Relaxed structures from a DFT study of Ag on Y's site in YAl3N4 (Cm)

They can include metastable forms and reference structures, such as a clean host or a free molecule. Learned potentials proposed many of the starting structures, and made any amorphous part.

A periodic cell (AgAl27N36Y8, charge -2), relaxed in r2SCAN with forces of up to 0.13 eV/Å left:
72
Lattice="0 -9.8123 0 9.1326 0 5.0285 -8.6343 -4.9061 5.0669" pbc="T T T"
N 0.135 -4.906 1.265
N 0.171 -8.213 1.383
N 0.172 -1.594 1.381
Al 1.822 -4.905 2.044
Al 1.846 -8.228 2.069
Al 1.847 -1.579 2.068
Al -1.311 -8.221 2.42
Al -1.309 -4.908 2.42
Al -1.309 -1.592 2.418
N 4.716 -8.164 3.433
N -1.209 -6.546 3.418
N 4.712 -4.909 3.431
N -1.205 -3.267 3.416
N 4.716 -1.655 3.434
N -1.224 -9.814 3.482
N 1.278 -4.904 3.93
N 1.296 -11.437 3.981
N -4.636 -9.809 3.962
N 1.297 -8.182 3.98
N -4.637 -6.537 3.977
N -4.635 -3.269 3.976
Al -5.522 -11.45 4.478
Al 0.4 -9.81 4.483
Al -5.522 -8.171 4.479
Al 6.348 -8.191 4.463
Al 0.397 -6.548 4.457
Al -5.588 -4.904 4.518
Al 6.34 -4.903 4.461
Al 0.398 -3.259 4.457
Al 6.349 -1.616 4.464
Y 3.228 -8.177 5.039
Y -2.697 -6.543 5.034
Y 3.206 -4.905 5.037
Y -2.695 -3.273 5.034
Y 3.229 -1.632 5.04
Y -2.721 -9.814 5.064
N -2.566 -11.456 6.404
N 3.362 -9.811 6.389
N -2.565 -8.173 6.404
N 3.361 -6.541 6.381
N -2.543 -4.909 6.367
N 3.362 -3.268 6.381
N -5.814 -11.447 6.515
N 0.099 -9.811 6.527
N -5.814 -8.174 6.516
N 6.02 -8.173 6.511
N 0.101 -6.545 6.501
N 6.023 -4.904 6.501
N 0.101 -3.264 6.502
N 6.02 -1.633 6.509
N -5.734 -4.904 6.573
Al -0.862 -11.452 7.15
Al 5.068 -9.809 7.123
Al -0.861 -8.17 7.149
Al 5.059 -6.537 7.133
Al 5.06 -3.27 7.133
Al -0.847 -4.906 7.181
Al -4.054 -11.454 7.512
Al 1.876 -9.814 7.506
Al -4.053 -8.177 7.512
Al 1.866 -6.524 7.516
Al -3.988 -4.909 7.53
Al 1.865 -3.292 7.514
N 2.05 -4.908 8.418
N 2.02 -11.449 8.46
N 2.019 -8.18 8.462
N -1.563 -4.903 8.935
N -1.432 -11.444 9.012
N -1.432 -8.175 9.012
Ag 0.418 -4.903 9.962
Y 0.52 -11.561 10.081
Y 0.519 -8.062 10.082

A periodic cell (AgAl27N36Y8, atomic moments summing to 1.6 μB), relaxed in r2SCAN with forces of up to 0.13 eV/Å left:
72
Lattice="0 -9.8123 0 9.1326 0 5.0285 -8.6343 -4.9061 5.0669" pbc="T T T"
Y 0.022 -6.651 0.014
Y 0.023 -3.161 0.014
N 0.145 -4.905 1.262
N 0.137 -8.315 1.393
N 0.14 -1.496 1.391
Al 1.864 -8.244 2.09
Al 1.834 -4.908 2.058
Al 1.865 -1.571 2.092
Al -1.32 -4.902 2.404
Al -1.362 -11.388 2.455
Al -1.364 -8.234 2.457
N 4.741 -8.192 3.438
N -1.193 -6.551 3.384
N 4.72 -4.906 3.42
N -1.19 -3.255 3.388
N 4.745 -1.623 3.438
N -1.25 -9.811 3.507
N 1.284 -4.905 3.928
N -4.656 -9.811 3.974
N 1.303 -8.189 3.962
N -4.637 -6.531 3.976
N -4.637 -3.276 3.974
N 1.302 -1.622 3.964
Al 0.411 -6.551 4.441
Al 0.413 -3.259 4.445
Al -5.535 -11.456 4.476
Al 0.393 -9.812 4.492
Al -5.531 -8.167 4.476
Al 6.349 -8.165 4.469
Al -5.557 -4.903 4.504
Al 6.347 -4.902 4.455
Al 6.353 -1.642 4.47
Y 3.234 -11.441 5.045
Y 3.233 -8.178 5.044
Y -2.681 -6.54 5.03
Y 3.212 -4.907 5.033
Y -2.682 -3.278 5.03
Y -2.748 -9.812 5.096
N -2.568 -11.475 6.404
N 3.34 -9.811 6.394
N -2.567 -8.152 6.404
N 3.354 -6.538 6.385
N -2.53 -4.909 6.393
N 3.352 -3.272 6.385
N -5.839 -11.471 6.525
N 0.094 -9.811 6.519
N -5.841 -8.158 6.524
N 6.015 -8.185 6.499
N 0.108 -6.548 6.479
N -5.756 -4.907 6.541
N 6.022 -4.905 6.492
N 0.106 -3.261 6.483
N 6.016 -1.622 6.5
Al -0.859 -11.449 7.142
Al 5.041 -9.809 7.135
Al -0.857 -8.173 7.14
Al 5.056 -6.531 7.129
Al -0.807 -4.906 7.118
Al 5.056 -3.275 7.127
Al -4.047 -11.464 7.514
Al 1.857 -9.812 7.509
Al -4.046 -8.161 7.514
Al 1.853 -6.55 7.479
Al -4.016 -4.908 7.502
Al 1.852 -3.262 7.481
N 1.978 -4.907 8.42
N 1.985 -11.452 8.477
N 1.988 -8.172 8.476
N -1.406 -11.446 9.017
N -1.403 -8.173 9.014
N -1.417 -4.904 8.952
Ag 0.511 -4.906 10.001

A periodic cell (AgAl27N36Y8, charge +2), relaxed in r2SCAN with forces of up to 0.91 eV/Å left:
72
Lattice="0 -9.8123 0 9.1326 0 5.0285 -8.6343 -4.9061 5.0669" pbc="T T T"
Y 0.04 -6.845 0.166
Y 0.044 -2.968 0.163
N 0.143 -4.908 1.11
N 0.222 -10.471 1.569
N 0.221 -9.141 1.586
Al 1.817 -4.905 2.001
Al 2.129 -8.312 2.132
Al 2.127 -1.493 2.129
Al -1.328 -4.906 2.282
Al -1.497 -11.297 2.518
Al -1.493 -8.327 2.518
N -1.108 -6.606 3.2
N -1.108 -3.204 3.199
N 4.762 -4.904 3.4
N 4.644 -8.17 3.473
N 4.647 -1.637 3.472
N -1.378 -9.814 3.65
N 1.262 -11.384 3.853
N 1.262 -8.236 3.857
N 1.305 -4.905 3.861
N -4.716 -9.811 4.004
N -4.578 -6.565 3.972
N 7.291 -6.579 4.017
N -4.579 -3.244 3.972
N 7.292 -3.229 4.017
Al 0.439 -6.545 4.362
Al 0.44 -3.266 4.359
Al -5.557 -11.476 4.469
Al 0.326 -9.813 4.548
Al 6.283 -8.168 4.481
Al -5.557 -8.147 4.469
Al -5.444 -4.905 4.508
Al 6.408 -4.905 4.468
Al 6.285 -1.638 4.481
Y -2.594 -6.572 4.969
Y 3.245 -4.912 5.017
Y -2.595 -3.243 4.97
Y 3.15 -11.43 5.096
Y 3.151 -8.202 5.097
Y -2.871 -9.812 5.246
N -2.528 -4.908 6.271
N 0.124 -6.545 6.425
N 3.355 -6.548 6.381
N 0.127 -3.27 6.426
N 3.354 -3.273 6.381
N -5.902 -11.502 6.501
N -2.551 -11.532 6.453
N 6.001 -11.412 6.512
N 0.095 -9.813 6.547
N 3.276 -9.817 6.47
N 6.001 -8.213 6.514
N -5.906 -8.117 6.499
N -2.552 -8.095 6.454
N -5.582 -4.903 6.528
N 6.013 -4.905 6.476
Al 5.054 -6.537 7.126
Al -0.854 -4.905 7.067
Al 5.052 -3.277 7.127
Al -0.828 -11.475 7.182
Al 4.982 -9.812 7.177
Al -0.828 -8.151 7.182
Al 1.871 -6.526 7.495
Al -3.874 -4.904 7.536
Al 1.87 -3.288 7.496
Al -4.027 -11.479 7.552
Al 1.799 -9.815 7.612
Al -4.027 -8.142 7.553
N 2.136 -4.908 8.469
N 1.899 -11.497 8.561
N 1.9 -8.134 8.557
N -1.667 -14.713 8.901
Ag 0.327 -4.909 9.451

A periodic cell (AgAl27N36Y8, charge -1, atomic moments summing to 0.8 μB), relaxed in r2SCAN with forces of up to 0.12 eV/Å left:
72
Lattice="0 -9.8123 0 9.1326 0 5.0285 -8.6343 -4.9061 5.0669" pbc="T T T"
N 0.141 -4.911 1.245
N 0.162 -8.313 1.391
N 0.182 -1.507 1.391
Al 1.829 -4.908 2.044
Al 1.871 -8.251 2.087
Al 1.884 -1.568 2.088
Al -1.339 -11.384 2.427
Al -1.347 -8.244 2.435
Al -1.316 -4.91 2.398
N 4.713 -8.171 3.435
N -1.186 -6.558 3.377
N 4.719 -4.909 3.42
N -1.18 -3.258 3.372
N 4.717 -1.645 3.432
N -1.242 -9.819 3.502
N 1.281 -4.907 3.921
N 1.307 -11.437 3.973
N -4.651 -9.814 3.972
N 1.299 -8.191 3.971
N -4.632 -6.542 3.976
N -4.635 -3.274 3.974
Al 0.409 -6.553 4.448
Al 0.412 -3.26 4.446
Al -5.531 -11.459 4.477
Al 0.395 -9.816 4.492
Al -5.528 -8.17 4.475
Al 6.339 -8.19 4.455
Al -5.577 -4.91 4.513
Al 6.346 -4.903 4.456
Al 6.345 -1.613 4.454
Y 3.226 -8.184 5.049
Y -2.678 -6.55 5.016
Y 3.212 -4.91 5.028
Y -2.677 -3.267 5.01
Y -8.615 -11.579 5.071
Y -2.74 -9.818 5.088
Y -8.609 -8.054 5.072
Y 3.234 -1.641 5.051
N -2.546 -4.907 6.346
N -2.571 -11.474 6.406
N 3.348 -9.818 6.402
N -2.567 -8.16 6.406
N 3.352 -6.541 6.386
N 3.351 -3.284 6.391
N -5.84 -11.462 6.517
N 0.094 -9.815 6.525
N -5.831 -8.167 6.518
N 6.015 -8.182 6.506
N 0.099 -6.545 6.487
N 6.021 -4.906 6.495
N 0.101 -3.27 6.488
N 6.017 -1.629 6.503
N -5.727 -4.907 6.564
Al -0.86 -11.458 7.146
Al 5.053 -9.812 7.133
Al -0.858 -8.17 7.147
Al 5.054 -6.54 7.129
Al -0.849 -4.904 7.149
Al 5.055 -3.277 7.129
Al -4.058 -11.463 7.512
Al 1.861 -9.821 7.513
Al -4.053 -8.17 7.512
Al 1.858 -6.524 7.509
Al -3.983 -4.907 7.516
Al 1.855 -3.304 7.512
N 1.993 -11.462 8.474
N 1.995 -8.18 8.472
N 2.012 -4.918 8.458
N -1.529 -4.896 8.925
N -1.417 -11.447 9.016
N -1.414 -8.17 9.018
Ag 0.388 -4.916 10.012

A periodic cell (AgAl27N36Y8, charge +1, atomic moments summing to 0.8 μB), relaxed in r2SCAN with forces of up to 0.16 eV/Å left:
72
Lattice="0 -9.8123 0 9.1326 0 5.0285 -8.6343 -4.9061 5.0669" pbc="T T T"
Y 0.036 -6.854 0.158
Y 0.037 -2.949 0.154
N 0.139 -4.902 1.105
N 0.181 -9.099 1.505
N 0.183 -0.724 1.511
Al 1.798 -4.904 2.005
Al 2.014 -8.346 2.13
Al 2.011 -1.466 2.132
Al -1.312 -4.904 2.287
Al -1.433 -11.277 2.49
Al -1.434 -8.349 2.486
N -1.088 -6.612 3.195
N -1.091 -3.2 3.203
N 4.747 -4.906 3.389
N 4.665 -8.172 3.471
N 4.665 -1.64 3.471
N -1.35 -9.811 3.659
N 6.958 -9.811 3.834
N 1.286 -11.397 3.917
N 1.287 -8.229 3.914
N 1.305 -4.907 3.874
N -4.57 -13.055 3.983
N -4.712 -9.81 4.022
N -4.567 -6.565 3.984
N 7.284 -6.575 4.015
N 7.285 -3.234 4.015
Al 0.454 -6.559 4.376
Al 0.453 -3.256 4.38
Al -5.557 -11.479 4.48
Al 6.291 -8.176 4.478
Al -5.555 -8.143 4.481
Al -5.447 -4.905 4.522
Al 6.399 -4.905 4.462
Al 6.29 -1.635 4.479
Al 0.351 -9.813 4.56
Y -2.576 -6.577 4.96
Y 3.245 -4.906 5.022
Y -2.581 -3.239 4.963
Y 3.181 -11.412 5.095
Y 3.181 -8.213 5.093
Y -2.852 -9.814 5.237
N -2.538 -4.91 6.264
N 0.112 -6.544 6.427
N 3.365 -6.548 6.379
N 0.115 -3.271 6.429
N 3.364 -3.265 6.38
N -5.929 -11.515 6.507
N -2.563 -11.534 6.453
N 6.011 -11.412 6.522
N 3.288 -9.812 6.486
N 6.01 -8.211 6.522
N -5.927 -8.106 6.51
N -2.565 -8.095 6.451
N -5.613 -4.906 6.546
N 6.017 -4.904 6.482
N 0.084 -9.812 6.567
Al 5.062 -6.541 7.132
Al -0.863 -4.907 7.082
Al 5.06 -3.269 7.132
Al -0.838 -11.477 7.185
Al 4.998 -9.811 7.188
Al -0.84 -8.149 7.185
Al -4.057 -11.493 7.54
Al -4.058 -8.131 7.54
Al 1.877 -6.524 7.492
Al -3.893 -4.906 7.531
Al 1.876 -3.29 7.495
Al 1.803 -9.812 7.612
N 2.169 -4.908 8.444
N 1.906 -11.496 8.558
N 1.908 -8.129 8.556
Ag 0.337 -4.899 9.384

A periodic cell (AgAl27N36Y8, charge +1, atomic moments summing to 2.4 μB), relaxed in r2SCAN with forces of up to 0.31 eV/Å left:
72
Lattice="0 -9.8123 0 9.1326 0 5.0285 -8.6343 -4.9061 5.0669" pbc="T T T"
Y 0.018 -6.613 0.01
N 0.149 -4.905 1.28
N 0.154 -8.311 1.38
N 0.153 -1.502 1.375
Al 1.905 -8.23 2.082
Al 1.849 -4.904 2.062
Al 1.902 -1.579 2.08
Al -1.385 -11.39 2.449
Al -1.387 -8.232 2.448
Al -1.334 -4.904 2.403
N 4.732 -8.186 3.442
N -1.192 -6.56 3.375
N 4.718 -4.906 3.42
N -1.194 -3.249 3.377
N 4.728 -1.626 3.445
N -1.249 -9.811 3.485
N 1.301 -8.184 3.935
N 1.287 -4.904 3.927
N 1.297 -1.624 3.93
N -4.652 -9.811 3.965
N -4.632 -6.532 3.981
N -4.633 -3.275 3.981
Al 0.415 -6.546 4.432
Al 0.412 -3.264 4.431
Al -5.53 -11.45 4.478
Al 0.389 -9.81 4.47
Al -5.526 -8.171 4.478
Al 6.335 -8.151 4.472
Al -5.521 -4.905 4.526
Al 6.342 -4.905 4.454
Al 6.333 -1.658 4.475
Y 3.224 -8.166 5.05
Y -2.674 -6.536 5.04
Y 3.215 -4.909 5.032
Y -2.677 -3.283 5.043
Y -2.74 -9.809 5.084
Y -8.616 -8.105 5.073
Y 3.215 -1.647 5.051
N -2.568 -11.471 6.398
N 3.337 -9.813 6.383
N -2.568 -8.154 6.4
N 3.341 -6.527 6.407
N -2.524 -4.91 6.424
N 3.34 -3.287 6.408
N -5.836 -11.467 6.518
N 0.1 -9.811 6.503
N -5.837 -8.154 6.519
N 6.013 -8.181 6.494
N 0.11 -6.549 6.485
N -5.748 -4.905 6.539
N 6.016 -4.903 6.491
N 0.11 -3.262 6.484
N 6.014 -1.629 6.495
Al -0.859 -11.444 7.135
Al 5.037 -9.812 7.13
Al -0.858 -8.179 7.136
Al 5.056 -6.528 7.136
Al -0.797 -4.905 7.113
Al 5.055 -3.28 7.136
Al -4.043 -11.457 7.512
Al 1.857 -9.812 7.501
Al -4.044 -8.166 7.513
Al 1.841 -6.57 7.484
Al -4.018 -4.907 7.517
Al 1.84 -3.243 7.486
N 1.982 -11.447 8.483
N 1.985 -8.177 8.483
N 1.986 -4.907 8.465
N -1.404 -11.445 9.012
N -1.406 -8.175 9.012
N -1.42 -4.904 8.97
Ag 0.497 -4.907 10.041

A periodic cell (AgAl54N72Y17, charge -2), relaxed in r2SCAN:
144
Lattice="-6.4205 -3.2708 -10.0826 -5.9223 -11.4476 0.0128 -11.8446 6.5415 0.0256" pbc="T T T"
Y -12.325 -4.931 -10.064
Y -12.329 -1.633 -10.061
Y -18.266 -9.802 -10.045
Y -18.269 -6.52 -10.045
N -12.19 -9.915 -8.768
N -18.119 -1.532 -8.754
N -12.162 -13.147 -8.664
N -18.076 -8.163 -8.705
N -12.193 -6.585 -8.735
N -18.096 -4.864 -8.726
N -12.2 -3.283 -8.722
N -12.181 0.006 -8.715
N -15.434 -9.821 -8.598
N -9.531 -8.19 -8.622
N -15.434 -6.533 -8.595
N -21.338 -4.925 -8.591
N -9.541 -4.911 -8.611
N -15.448 -3.245 -8.598
N -9.534 -1.643 -8.609
N -15.421 0.026 -8.598
N -18.091 1.704 -8.648
N -21.275 -8.175 -8.545
Al -10.493 -9.86 -8.011
Al -16.382 -8.179 -7.967
Al -22.33 -6.601 -7.968
Al -10.485 -6.552 -7.996
Al -16.402 -4.886 -7.972
Al -10.488 -3.277 -7.989
Al -16.426 -1.578 -7.992
Al -10.472 -0.01 -7.981
Al -16.414 1.703 -7.98
Al -7.735 -4.852 -7.652
Al -7.727 -1.694 -7.652
Al -13.65 -9.863 -7.633
Al -19.558 -8.168 -7.592
Al -13.668 -6.558 -7.621
Al -19.582 -4.894 -7.615
Al -13.68 -3.267 -7.613
Al -19.586 -1.596 -7.625
Al -13.669 0.014 -7.613
N -13.538 -8.206 -6.654
N -13.546 -11.477 -6.626
N -19.427 -6.523 -6.621
N -7.64 -6.518 -6.643
N -13.559 -4.916 -6.632
N -7.653 -3.272 -6.584
N -19.455 -3.247 -6.647
N -13.547 -1.629 -6.625
N -13.511 1.641 -6.617
N -11.049 -9.826 -6.133
N -16.947 -8.174 -6.094
N -11.058 -6.546 -6.122
N -16.959 -4.889 -6.103
N -11.065 -3.275 -6.115
N -5.102 -1.652 -6.094
N -16.983 -1.614 -6.12
N -11.035 -0.007 -6.106
N -16.955 1.645 -6.068
Al -11.926 -11.473 -5.61
Al -11.933 -8.191 -5.616
Al -17.838 -6.532 -5.575
Al -6.023 -6.518 -5.626
Al -11.947 -4.911 -5.603
Al -17.859 -3.253 -5.594
Al -6.016 -3.272 -5.6
Al -11.939 -1.634 -5.595
Al -11.914 1.635 -5.588
Y -9.111 -9.802 -5.057
Y -15.017 -8.192 -5.015
Y -20.932 -6.545 -5.012
Y -9.127 -6.533 -5.037
Y -15.045 -4.904 -4.996
Y -9.146 -3.272 -5.006
Y -15.062 -1.622 -5.024
Y -9.102 -0.017 -5.025
Y -15.025 1.643 -5.021
N -8.983 -11.436 -3.721
N -8.994 -8.172 -3.695
N -14.901 -6.558 -3.679
N -8.989 -4.913 -3.665
N -14.899 -3.248 -3.682
N -8.977 -1.639 -3.657
N -14.897 0.006 -3.672
N -8.974 1.62 -3.678
N -14.902 3.27 -3.665
N -12.242 -8.179 -3.572
N -18.163 -6.543 -3.557
N -6.32 -6.539 -3.571
N -12.24 -4.907 -3.557
N -18.166 -3.257 -3.566
N -6.321 -3.277 -3.554
N -12.226 -1.635 -3.551
N -6.312 -0.005 -3.571
N -12.227 1.635 -3.554
Al -7.287 -8.178 -2.946
Al -13.209 -6.544 -2.92
Al -19.122 -4.899 -2.882
Al -7.278 -4.908 -2.936
Al -13.21 -3.267 -2.919
Al -7.264 -1.637 -2.932
Al -13.196 0.002 -2.927
Al -7.265 1.624 -2.94
Al -13.199 3.278 -2.921
Al -10.471 -8.178 -2.579
Al -10.473 -4.911 -2.562
Al -4.545 -3.273 -2.587
Al -10.464 -1.634 -2.557
Al -16.386 -0.004 -2.559
Al -4.514 0 -2.585
Al -10.457 1.641 -2.566
Al -16.394 -6.523 -2.544
Al -16.394 -3.285 -2.546
N -10.37 -9.801 -1.596
N -10.354 -6.544 -1.581
N -16.211 -4.904 -1.649
N -4.419 -4.908 -1.606
N -10.347 -3.275 -1.574
N -16.246 -1.628 -1.59
N -4.442 -1.645 -1.61
N -10.337 0 -1.581
N -10.321 3.266 -1.6
N -2.062 0.002 -1.166
N -7.865 -8.18 -1.086
N -13.761 -6.541 -1.054
N -7.846 -4.91 -1.066
N -13.763 -3.269 -1.056
N -7.841 -1.636 -1.06
N -13.759 0.005 -1.065
N -7.834 1.633 -1.071
N -13.78 3.275 -1.064
Al -8.724 -9.837 -0.569
Al -8.726 -6.558 -0.558
Al -8.727 -3.275 -0.551
Al -2.799 -1.611 -0.582
Al -8.726 0.004 -0.554
Al -14.646 1.647 -0.553
Al -8.726 3.277 -0.559
Al -14.718 -4.904 -0.523
Al -14.648 -1.634 -0.549
Ag -6.004 -11.446 -0.128
Y -5.915 -8.367 -0.012
Y -5.908 -4.977 0.011
Y -11.837 0.069 0.026
Y -11.834 3.464 0.005

A periodic cell (AgAl54N72Y17, atomic moments summing to 1.6 μB), relaxed in r2SCAN:
144
Lattice="-6.4205 -3.2708 -10.0826 -5.9223 -11.4476 0.0128 -11.8446 6.5415 0.0256" pbc="T T T"
N -12.185 -9.921 -8.767
N -18.123 -1.529 -8.76
N -12.195 -13.247 -8.655
N -18.09 -8.164 -8.729
N -12.191 -6.581 -8.744
N -18.116 -4.872 -8.738
N -12.21 -3.283 -8.743
N -12.196 0.001 -8.738
N -15.437 -9.825 -8.609
N -21.299 -8.176 -8.577
N -9.532 -8.19 -8.629
N -15.441 -6.536 -8.612
N -21.376 -4.941 -8.601
N -9.534 -4.904 -8.621
N -15.46 -3.247 -8.617
N -9.531 -1.649 -8.621
N -15.462 0.039 -8.618
N -18.126 1.803 -8.647
Al -10.486 -9.85 -8.006
Al -16.392 -8.178 -7.99
Al -10.491 -6.558 -7.997
Al -16.412 -4.892 -7.993
Al -10.511 -3.277 -7.994
Al -16.424 -1.592 -8
Al -10.49 -0.002 -7.996
Al -16.391 1.71 -7.965
Al -22.303 -6.61 -7.947
Al -13.661 -9.856 -7.645
Al -19.559 -8.17 -7.606
Al -13.675 -6.558 -7.636
Al -19.596 -4.899 -7.623
Al -7.788 -4.839 -7.62
Al -13.69 -3.27 -7.63
Al -7.783 -1.706 -7.62
Al -19.597 -1.602 -7.636
Al -13.682 0.012 -7.63
N -13.53 -11.49 -6.658
N -13.534 -8.21 -6.662
N -7.623 -6.504 -6.676
N -19.472 -3.247 -6.651
N -19.457 -6.529 -6.628
N -13.561 -4.919 -6.649
N -7.673 -3.271 -6.56
N -13.562 -1.628 -6.648
N -13.534 1.639 -6.637
N -11.038 -9.829 -6.131
N -16.961 -8.177 -6.119
N -11.048 -6.548 -6.126
N -16.973 -4.895 -6.125
N -11.079 -3.276 -6.134
N -5.098 -1.65 -6.109
N -16.983 -1.616 -6.133
N -11.043 -0.007 -6.125
N -16.958 1.65 -6.092
Al -11.922 -11.468 -5.617
Al -11.928 -8.193 -5.62
Al -17.846 -6.539 -5.608
Al -11.951 -4.918 -5.617
Al -17.859 -3.255 -5.622
Al -6.023 -3.268 -5.588
Al -11.951 -1.634 -5.616
Al -17.859 0.021 -5.607
Al -11.925 1.633 -5.609
Y -9.105 -9.818 -5.039
Y -15.029 -8.186 -5.042
Y -20.932 -6.536 -4.989
Y -9.111 -6.538 -5.046
Y -15.052 -4.908 -5.027
Y -9.184 -3.275 -4.991
Y -15.06 -1.627 -5.035
Y -9.107 -0.013 -5.05
Y -15.026 1.642 -5.016
N -8.946 -11.44 -3.658
N -8.978 -8.177 -3.696
N -14.905 -6.553 -3.69
N -8.983 -4.925 -3.672
N -14.908 -3.264 -3.689
N -8.981 -1.623 -3.674
N -14.903 0 -3.677
N -8.981 1.626 -3.701
N -14.89 3.272 -3.662
N -12.232 -8.184 -3.569
N -18.15 -6.549 -3.577
N -6.314 -6.534 -3.584
N -12.238 -4.912 -3.569
N -18.152 -3.256 -3.583
N -6.305 -3.267 -3.553
N -12.234 -1.641 -3.569
N -6.302 -0.003 -3.577
N -12.233 1.629 -3.572
Al -7.27 -8.17 -2.954
Al -7.278 1.633 -2.957
Al -13.206 -6.544 -2.942
Al -19.055 -4.902 -2.932
Al -7.274 -4.905 -2.941
Al -13.208 -3.275 -2.942
Al -7.275 -1.635 -2.943
Al -13.197 -0.007 -2.939
Al -13.183 3.265 -2.931
Al -10.457 -8.183 -2.582
Al -16.4 -6.555 -2.589
Al -10.469 -4.921 -2.57
Al -16.402 -3.257 -2.587
Al -4.532 -3.267 -2.584
Al -10.469 -1.631 -2.573
Al -16.388 0.005 -2.567
Al -4.533 0.001 -2.593
Al -10.465 1.633 -2.587
N -16.284 -4.907 -1.661
N -10.316 -9.82 -1.588
N -10.342 -6.556 -1.585
N -4.41 -4.9 -1.606
N -10.346 -3.276 -1.594
N -16.273 -1.629 -1.589
N -4.391 -1.623 -1.597
N -10.343 0.001 -1.596
N -10.349 3.263 -1.607
N -7.824 -8.18 -1.079
N -13.784 -6.532 -1.077
N -7.839 -4.91 -1.073
N -13.786 -3.281 -1.076
N -7.84 -1.632 -1.075
N -13.761 -0.005 -1.07
N -1.901 0.001 -1.131
N -7.84 1.64 -1.087
N -13.742 3.271 -1.057
Al -8.72 -6.552 -0.561
Al -8.727 -3.274 -0.566
Al -14.654 -1.636 -0.564
Al -2.783 -1.643 -0.56
Al -8.73 0.004 -0.57
Al -14.639 1.639 -0.553
Al -8.734 3.275 -0.58
Al -8.708 -9.806 -0.549
Al -14.697 -4.905 -0.545
Ag -17.705 -4.902 -0.063
Y -5.899 -8.352 0.012
Y -11.854 -6.535 0.015
Y -5.905 -4.973 0.007
Y -11.854 -3.251 0.012
Y -5.907 -1.662 0.004
Y -11.834 0.063 0.017
Y -5.91 1.633 -0.001
Y -11.816 3.447 0.023

A periodic cell (AgAl54N72Y17, charge +2), relaxed in r2SCAN with forces of up to 0.25 eV/Å left:
144
Lattice="-6.4205 -3.2708 -10.0826 -5.9223 -11.4476 0.0128 -11.8446 6.5415 0.0256" pbc="T T T"
Y -12.292 -11.869 -9.947
Y -18.212 0.426 -9.922
N -12.177 -10.067 -8.827
N -18.036 -8.147 -8.755
N -12.194 -6.639 -8.77
N -18.106 -4.811 -8.766
N -12.241 -3.292 -8.783
N -18.114 -1.378 -8.807
N -12.192 -0.001 -8.741
N -15.427 -9.836 -8.624
N -21.116 -8.173 -8.599
N -9.536 -8.211 -8.644
N -15.438 -6.523 -8.637
N -21.383 -4.982 -8.623
N -9.552 -4.899 -8.623
N -15.47 -3.214 -8.63
N -9.544 -1.667 -8.623
N -15.475 0.093 -8.639
N -6.176 -3.926 -8.489
N -6.177 -2.618 -8.49
Al -10.488 -9.885 -8.037
Al -16.36 -8.168 -8.005
Al -10.513 -6.592 -8.008
Al -16.407 -4.867 -8.005
Al -10.575 -3.281 -8.006
Al -16.421 -1.559 -8.02
Al -10.497 0.009 -7.996
Al -22.025 -6.666 -7.926
Al -16.105 1.772 -7.925
Al -13.661 -9.898 -7.701
Al -13.683 -6.582 -7.668
Al -19.599 -1.563 -7.686
Al -19.427 -8.159 -7.577
Al -19.541 -4.865 -7.621
Al -7.943 -4.767 -7.551
Al -13.697 -3.273 -7.641
Al -7.932 -1.786 -7.553
Al -13.642 0.015 -7.611
N -13.5 -11.575 -6.761
N -7.588 -6.424 -6.769
N -13.536 -8.261 -6.707
N -13.576 -4.944 -6.672
N -19.462 -3.193 -6.688
N -13.57 -1.623 -6.659
N -19.479 -6.498 -6.627
N -13.562 1.644 -6.612
N -7.775 -3.277 -6.454
N -11.051 -9.853 -6.182
N -11.126 -3.281 -6.163
N -5.121 -1.7 -6.235
N -16.988 -1.592 -6.165
N -16.956 1.693 -6.192
N -16.995 -8.162 -6.128
N -11.031 -6.569 -6.137
N -16.981 -4.876 -6.134
N -11.032 0.003 -6.12
Al -11.915 -11.482 -5.674
Al -17.843 0.034 -5.655
Al -11.936 -8.209 -5.647
Al -17.854 -6.51 -5.584
Al -11.966 -4.942 -5.638
Al -6.068 -3.275 -5.563
Al -17.861 -3.235 -5.625
Al -11.962 -1.624 -5.621
Al -11.925 1.637 -5.575
Y -9.121 -9.795 -5.081
Y -15.04 -8.175 -5.075
Y -9.071 -6.555 -5.07
Y -9.065 0.02 -5.074
Y -15.055 -4.901 -5.027
Y -15.068 -1.631 -5.044
Y -15.038 1.637 -4.957
Y -15.042 4.878 -5.004
Y -9.311 -3.275 -4.903
N -9.012 -11.437 -3.746
N -8.956 -8.182 -3.693
N -14.914 -6.564 -3.696
N -8.975 -4.969 -3.681
N -14.899 -3.251 -3.688
N -8.987 -1.573 -3.687
N -14.912 -0.029 -3.656
N -9.017 1.658 -3.71
N -12.238 -8.188 -3.616
N -18.166 -6.523 -3.566
N -6.295 -6.532 -3.621
N -12.229 -4.921 -3.593
N -18.152 -3.266 -3.585
N -6.301 -3.272 -3.587
N -12.225 -1.636 -3.589
N -6.324 -0.006 -3.643
N -12.249 1.64 -3.56
N -14.877 3.276 -3.621
Al -13.198 -6.554 -2.967
Al -19.157 -4.892 -2.955
Al -7.268 -4.921 -2.957
Al -13.183 -3.269 -2.956
Al -7.28 -1.62 -2.964
Al -7.295 1.647 -2.985
Al -7.244 -8.184 -2.94
Al -13.193 -0.015 -2.934
Al -13.16 3.283 -2.887
Al -10.475 -8.179 -2.619
Al -16.391 -6.536 -2.581
Al -10.463 -4.952 -2.572
Al -16.382 -3.267 -2.579
Al -4.556 -3.273 -2.583
Al -10.473 -1.603 -2.575
Al -4.548 0.006 -2.611
Al -10.489 1.654 -2.573
Al -16.393 -0.015 -2.541
N -10.375 -9.796 -1.618
N -10.311 -6.579 -1.594
N -16.117 -4.901 -1.625
N -4.4 -4.897 -1.611
N -10.33 -3.282 -1.642
N -4.452 -1.639 -1.621
N -10.366 0.013 -1.597
N -16.338 -1.648 -1.511
N -10.434 3.293 -1.533
N -2.108 0.002 -1.155
N -13.735 -6.558 -1.099
N -7.817 -4.92 -1.09
N -13.727 -3.252 -1.089
N -7.858 -1.627 -1.104
N -13.769 -0.003 -1.069
N -7.88 1.652 -1.117
N -7.743 -8.213 -1.034
N -13.675 3.303 -0.99
Al -8.769 -9.809 -0.588
Al -8.686 -6.577 -0.574
Ag -17.889 -4.901 -0.611
Al -14.58 -4.9 -0.568
Al -8.719 -3.285 -0.598
Al -14.641 -1.639 -0.578
Al -2.846 -1.633 -0.59
Al -8.747 0.007 -0.588
Al -14.624 1.657 -0.558
Al -8.744 3.292 -0.607
Y -11.814 -6.53 0.006
Y -5.891 -5.057 -0.008
Y -11.8 -3.215 0
Y -5.948 -1.698 -0.009
Y -11.84 0.155 0.009
Y -5.959 1.638 -0.027
